First-principles data

formula  space group  system  functional  remark  result
GaAs  -  Be_{Ga}-Si_{Ga} complex, charge 0, Cs symmetry, local vibrational mode: the 6th highest of 6  DFT (r2SCAN)  -  ²⁸Si→³⁰Si isotope shift of the harmonic frequency for the defect's Si atom -9.8 cm⁻¹
hexagonal La2O3  P-3m1  Zr on La's site next to interstitial O, charge +2, at a 6-fold site of O, C1 symmetry, local vibrational mode: the only one found about its light atoms, mainly a stretch of O-O  DFT (r2SCAN)  its lab check passed, but had no case like this  harmonic wavenumber shift Δν on substituting ¹⁸O for ¹⁶O at the defect's oxygen site -27.2 cm⁻¹; isotopic shift in harmonic frequency on substituting ¹⁸O for ¹⁶O at a site 1.37 Å from the defect's O -29.1 cm⁻¹
ZnO  -  N_{O}-Na_{Zn} complex, charge +4, C1 symmetry, local vibrational mode: the 2nd highest of 5 found about its light atoms, mainly a stretch of O-N  DFT (r2SCAN)  its lab check passed, but had no case like this; further local modes may be missing  isotopic shift in harmonic frequency on replacing the defect's ¹⁴N with ¹⁵N -26.4 cm⁻¹; Δω_harm (¹⁶O → ¹⁸O at an O site 1.27 Å from the defect N) -24.6 cm⁻¹
sinoite (Si2N2O)  -  B_{Si}, charge +1, C1 symmetry, local vibrational mode: the highest of 3, in a phonon gap  DFT (r2SCAN)  its lab check passed, but had no case like this  ¹¹B→¹⁰B isotope shift of the harmonic frequency for the defect's B atom 8.7 cm⁻¹
o-HfO2  Pca21, No. 29  Si_{Hf}-Y_{Hf} complex, charge -1, C1 symmetry, local vibrational mode: the 3rd highest of 3, mainly a stretch of O-Si  DFT (r2SCAN)  its lab check passed, but had no case like this; may lie within the host's longitudinal optical band  ²⁸Si→³⁰Si isotope shift of the harmonic frequency for the defect's Si atom -3.4 cm⁻¹
α-Al2O3  R-3c  C on Al's site next to Si on Al's site, charge -1, C1 symmetry, local vibrational mode: the highest of 5  DFT (r2SCAN)  its lab check passed, but had no case like this  change in harmonic wavenumber when the defect's carbon-12 atom is replaced by carbon-13 -30.8 cm⁻¹; ²⁸Si→³⁰Si isotope shift of the harmonic frequency for the defect's Si atom -3.7 cm⁻¹
2H-WSe2  -  Nb_{W}-O_{Se} complex, 2H polytype, at the measured lattice, charge -1, Cs symmetry, local vibrational mode: the 2nd highest of 5  DFT (r2SCAN)  -  harmonic wavenumber shift Δν on substituting ¹⁸O for ¹⁶O at the defect's oxygen site -26.8 cm⁻¹
rutile TiO2  -  Mg_{Ti}-H_{i} complex, charge -1, C1 symmetry, local vibrational mode: the highest of 2, mainly a stretch of O-H  DFT (r2SCAN)  the perfect host has unstable modes in r2SCAN  change in harmonic wavenumber upon deuteration at the defect's H site -968.4 cm⁻¹; ratio of harmonic wavenumbers before and after replacing the H atom in the defect with deuterium 1.375; Δω_harm (¹⁶O → ¹⁸O at an O site 0.97 Å from the defect H) -11.3 cm⁻¹
2H-MoS2  P63/mmc, No. 194  O_{S}-H_{i} complex, 2H polytype, at the measured lattice, charge 0, Cs symmetry, local vibrational mode: the 4th highest of 4  DFT (r2SCAN)  may lie within the host's longitudinal optical band  change in harmonic wavenumber upon deuteration at the defect's H site -6.3 cm⁻¹; ratio of harmonic wavenumbers before and after replacing the H atom in the defect with deuterium 1.013; harmonic wavenumber shift Δν on substituting ¹⁸O for ¹⁶O at the defect's oxygen site -14.6 cm⁻¹
cubic Y2O3  -  Ca_{Y}-Si_{Y} complex, charge 0, C1 symmetry, local vibrational mode: the highest of 4, mainly a stretch of O-Si  DFT (r2SCAN)  its lab check passed, but had no case like this  ²⁸Si→³⁰Si isotope shift of the harmonic frequency for the defect's Si atom -12.7 cm⁻¹; Δω_harm (¹⁶O → ¹⁸O at an O site 1.67 Å from the defect Si) -14.3 cm⁻¹
GaN  -  B_{Ga}-O_{N} complex, charge +1, Cs symmetry, local vibrational mode: the 5th highest of 10, mostly of atoms other than the defect's B and O, in a phonon gap  DFT (r2SCAN)  its lab check passed, but had no case like this  harmonic wavenumber shift Δν on substituting ¹⁸O for ¹⁶O at the defect's oxygen site -2.5 cm⁻¹
bixbyite In2O3  -  Si_{In}-Ti_{In} complex, charge +2, C1 symmetry, local vibrational mode: the 5th highest of 5 found about its light atoms  DFT (r2SCAN)  its lab check passed, but had no case like this  ²⁸Si→³⁰Si isotope shift of the harmonic frequency for the defect's Si atom -2.7 cm⁻¹; harmonic isotopic shift on replacing a nearby ¹⁶O with ¹⁸O -14.0 cm⁻¹
zinc-blende GaP  F-43m  Te on P's site next to interstitial H, charge 0, C3v symmetry, local vibrational mode: the highest of 2, mainly a stretch of Ga-H  DFT (r2SCAN)  the cell may be too small  change in harmonic wavenumber upon deuteration at the defect's H site -485.8 cm⁻¹; ratio of harmonic wavenumbers before and after replacing the H atom in the defect with deuterium 1.407
HfZrO4  Pc, No. 7  Ga_{Hf}-N_{O} complex, polar orthorhombic phase, Hf and Zr in alternate (001) planes, charge +1, at a 3-fold site of O, C1 symmetry, local vibrational mode: the only one, mainly a stretch of O-N  DFT (r2SCAN)  its lab check passed, but had no case like this  isotopic shift in harmonic frequency on replacing the defect's ¹⁴N with ¹⁵N -16.6 cm⁻¹; Δω_harm (¹⁶O → ¹⁸O at an O site 1.39 Å from the defect N) -27.4 cm⁻¹
4H-SiC  -  C_{Si}-O_{C} complex, 4H polytype, charge +1, Cs symmetry, local vibrational mode: the highest of 3, mostly of atoms other than the defect's C and O, in a phonon gap  DFT (r2SCAN)  its lab check passed, but had no case like this  change in harmonic wavenumber when the defect's carbon-12 atom is replaced by carbon-13 -0.7 cm⁻¹; harmonic isotope shift ν(¹³C) − ν(¹²C) for one C neighbor 1.58 Å from the defect's C -9.3 cm⁻¹
CuAu-I ordered InGaAs2  -  Si_{In}-H_{i} complex, In and Ga in alternate (001) planes (the real alloy is mostly random), charge 0, Cs symmetry, local vibrational mode: the 5th highest of 5  DFT (r2SCAN)  -  ²⁸Si→³⁰Si isotope shift of the harmonic frequency for the defect's Si atom -10.4 cm⁻¹
diamond-cubic Ge  Fd-3m  N on Ge's site next to interstitial O, at the measured lattice, charge 0, C1 symmetry, local vibrational mode: the 2nd highest of 4  DFT (r2SCAN)  the cell may be too small  harmonic wavenumber shift Δν on substituting ¹⁸O for ¹⁶O at the defect's oxygen site -1.0 cm⁻¹; isotopic shift in harmonic frequency on replacing the defect's ¹⁴N with ¹⁵N -19.3 cm⁻¹
zircon (ZrSiO4)  -  H_{i}, charge -1, C2h symmetry, local vibrational mode: the highest of 2  DFT (r2SCAN)  rough, as the stretch pulls hard on its neighbours  change in harmonic wavenumber upon deuteration at the defect's H site -604.9 cm⁻¹; ratio of harmonic wavenumbers before and after replacing the H atom in the defect with deuterium 1.392
zinc-blende AlAs  F-43m  O on As's site, charge -1, Cs symmetry, local vibrational mode: the 3rd highest of 8, mostly of atoms other than the defect's O, in a phonon gap  DFT (r2SCAN)  its lab check passed, but had no case like this  harmonic wavenumber shift Δν on substituting ¹⁸O for ¹⁶O at the defect's oxygen site -1.6 cm⁻¹
ZnTe  -  N_{Te}-Vac_{Te} complex, charge +1, Cs symmetry, local vibrational mode: the 3rd highest of 6 found about its light atoms, mainly a stretch of Zn-N  DFT (r2SCAN)  the structure may be metastable in r2SCAN; further local modes may be missing  isotopic shift in harmonic frequency on replacing the defect's ¹⁴N with ¹⁵N -14.7 cm⁻¹
zinc-blende InP  F-43m  B on In's site next to interstitial H, charge -1, C3v symmetry, local vibrational mode: the 7th highest of 7 found about its light atoms, 2-fold degenerate, in a phonon gap  DFT (r2SCAN)  its lab check passed, but had no case like this; the defect has a further local mode, which wasn't calculated  ¹¹B→¹⁰B isotope shift of the harmonic frequency for the defect's B atom 1.2 cm⁻¹
Cu2O  Pn-3m, No. 224  N_{O}-H_{i} complex, charge 0, Cs symmetry, local vibrational mode: the 5th highest of 5, in a phonon gap  DFT (r2SCAN)  its lab check passed, but had no case like this; the structure may be metastable in r2SCAN  change in harmonic wavenumber upon deuteration at the defect's H site -25.3 cm⁻¹; ratio of harmonic wavenumbers before and after replacing the H atom in the defect with deuterium 1.054; isotopic shift in harmonic frequency on replacing the defect's ¹⁴N with ¹⁵N -11.1 cm⁻¹
ZnSe  -  Cl_{Se}-In_{Zn} complex, charge 0, Cs symmetry, local vibrational mode: the only one  DFT (r2SCAN)  the structure may be metastable in r2SCAN  Δω (³⁵Cl → ³⁷Cl), harmonic, at the defect's Cl atom -4.6 cm⁻¹